Simulation summary

Calculations on t-phase ZrO<sub>2</sub> (space group P42/nmc) with 9.38 cation% Y and 9.38 cation% V (zero external stress, random alloy modelled by one Zr<sub>26</sub>Y<sub>3</sub>V<sub>3</sub>O<sub>64</sub> SQS) with r2SCAN+rVV10 yield an effective coordination number of yttrium of 7.5, an average bond length l<sub>av</sub> of Y of 2.304 Å, an effective coordination number of zirconium of 6.4, an average bond length l<sub>av</sub> of Zr of 2.140 Å, an effective coordination number of vanadium of 4.0 and an average bond length l<sub>av</sub> of V of 1.753 Å.